Computed values

Crystal & System & Functional & Remark & Lowest-formation-energy charge state with the Fermi level at the valence band edge of 4H-SiC [e] & Equilibrium charge state at E$_{F}$ = E$_{C}$ in 4H-SiC [e] \\
\hline
interstitial H near the interface of SiO$_{2}$ on the polar faces of 4H-SiC & 1.5 Å into the amorphous SiO2 from interface 2, the C face, (000-1), of 4H-SiC against SiO2, bonded to 2 O at charge +1, bonded to 1 O at charge -1 & TASK & one site in one model; shallow levels aren't counted; includes a wider rearrangement of the stack; the H stays a proton, with its electrons on the stack's own atoms; its depth differs with its charge & 1 & -1 \\